Simulation summary

With r2SCAN and r2SCAN+rVV10, we obtain for ZnIn2Te2S2 in P1 (remark: signs depend on the cell's orientation) a Pockels coefficient r42 of 1.04 pm/V, a Pockels coefficient r23 of 1.04 pm/V, a Pockels coefficient r53 of 1.03 pm/V, a Pockels coefficient r22 of 0.90 pm/V, a Pockels coefficient r11 of 0.83 pm/V and a Pockels coefficient r12 of -0.57 pm/V.

With r2SCAN+rVV10, we obtain for Sr5SnTe6 in C2/m a specific heat at constant volume at 298 K of 0.222 J/g·K.